At the HSE06 on r²SCAN geometries level, an O atom (bonded to 2 In and 2 Zn; 2.94 Å from the defect) at interstitial H (charge -1; as a hydroxyl; nearest metals Zn at 2.3 Å, Zn at 2.5 Å, Zn at 2.6 Å, In at 2.9 Å and Zn at 2.9 Å) in non-crystalline In–Ga–Zn oxide with [In]:[Ga]:[Zn] = 1:1:2 (remark: such values missed their lab check; a learned potential made the glass; it may ionize in a larger cell; metals trap two of the electrons, and in HSE06 such forms are almost never as stable as charge +1; includes a lasting rearrangement of the glass) shows a ¹⁷O NMR quadrupolar coupling parameter C_Q of -2.57 MHz.

At the a collision-limit estimate on r²SCAN-D4//PBE0-D3(BJ) level, the gas-phase reaction GeCl3(OMe) → GeCl3 + OMe (remark: not checked against measurements) shows a log₁₀ of the upper-bound high-pressure-limit rate coefficient in s⁻¹ at 200 °C of -17.1, a log₁₀ of the upper-bound high-pressure-limit rate coefficient in s⁻¹ at 300 °C of -10.8 and a log₁₀ of the upper-bound high-pressure-limit rate coefficient in s⁻¹ at 400 °C of -6.4.

At the transition-state theory on optB88-vdW//r²SCAN+rVV10 (no better than guessing on published processes) level, the initial uptake of MoOF4 after the inhibitor acetylacetone (enol) (100 Pa; a full layer wherever it stays) on clean (110) surface of molybdenum in comparison with amorphous SiO$_2$ bearing 4.1 OH per square nanometer (precursor at 10 Pa) (remark: r2SCAN+rVV10 missed its lab check on sticking probabilities; first steps on ideal surfaces, not a film's selectivity; one patch of a glass that a learned potential made; the limits are for a further step that takes 1 s or no time; the slab has a lower form; this approach missed its lab check on selectivity; uptake on Mo(110) is rough) shows a log10 uptake-rate ratio, Mo(110) over SiO$_2$, at 250 °C (lower bound) of -10.3, a log10 uptake-rate ratio, Mo(110) over SiO$_2$, at 400 °C (lower bound) of -11.2, a log10 uptake-rate ratio, Mo(110) over SiO$_2$, at 550 °C (lower bound) of -11.5, an upper limit of log10 of the uptake rate on Mo(110) over that on SiO$_2$ at 250 °C of -4.7, an upper limit of log10 of the uptake rate on Mo(110) over that on SiO$_2$ at 400 °C of -3.9 and an upper limit of log10 of the uptake rate on Mo(110) over that on SiO$_2$ at 550 °C of -3.1.

At the r²SCAN level, interstitial O$_2$ in low-density a-InGaZnO$_4$ (5.53 g/cm³) (at a site beside a void where it rests at charge 0 as a triplet O2 molecule, with O bonded to no metal, and O bonded to Zn at 2.28 Å, Fermi level at the conduction band minimum, against O2 gas) (remark: a learned potential made the glass; not checked against measurements, and a related check on crystals missed; without dispersion; one site in one model) shows a charged-state formation energy (q = 0) of 0.16 eV, a charged-state formation energy (q = -1) of -0.31 eV and a charged-state formation energy (q = -2) of -0.38 eV.

At the RPBE on rescaled r²SCAN geometries level, a free-standing 0.45 nm thick (112) film of NbAs in I41md (4 atomic layers, unlike faces with the top one Nb-terminated, 300 K, current along [11-1]) (remark: not checked against measurements) shows a ballistic conductance per unit width at E − E$_F$ = -0.2 eV of 3.04 G₀/nm, a ballistic conductance per unit width at E − E$_F$ = -0.1 eV of 1.28 G₀/nm, a ballistic conductance per unit width at E − E$_F$ = +0.1 eV of 0.926 G₀/nm and a ballistic conductance per unit width at E − E$_F$ = +0.2 eV of 1.97 G₀/nm.

At the B3LYP-D4/C-PCM with no outer waters level, [In(C$_6$H$_{12}$NO$_4$)(H$_2$O)$_3$]2+ in water (capped octahedral, singlet, ligand bound by 2 alcohol OH, 1 amine N and 1 carboxyl O, protonated at coordinated alcohol O ×2; ligand, in any protonation state: bicinate) shows a distance from the In center to the coordinated carboxyl oxygen of 2.170 Å, a shortest bond length from In to the ligand's alcohol OH of 2.263 Å, a longest bond length from In to the ligand's alcohol OH of 2.323 Å, an In-N(amino) bond length of 2.375 Å, a d$_{min}$(In–OH2) of 2.250 Å and a largest In–O$_w$ bond distance of 2.278 Å.

According to r²SCAN+rVV10, the reaction SiH4(g) + H* → SiH3* + H2(g) (exchange with a surface group; the molecule's Si atom gives one of its own H atoms to the leaving group, and takes the surface's) at a surface Si atom on H-covered pseudomorphic Si$_{0.5}$Ge$_{0.5}$(001)-2×1 with the in-plane lattice of Si, film strain −2.0% (2.36 nm² cell) (remark: not checked against measurements; one random arrangement of the alloy) has an activation energy from the adsorbed state of 2.38 eV, an E$_{TS}$ relative to separated reactants of 2.18 eV, a reverse reaction barrier relative to the adsorbed product state of 2.39 eV and a maximum uphill energy along the full pathway through desorption, from any state to any later one of 2.38 eV.

At the r²SCAN with HSE06 band edges + a hydrogenic model with r²SCAN's band mass level, the Na$_\text{i}$ defect in GaN (gallium mononitride) (remark: a lower state may be missing; the host's gap may be too narrow) shows a trap level E$_t$ − E$_v$ (+/0) of 3.19 eV and a trap depth E$_c$ − E$_t$ (+/0) of 0.03 eV.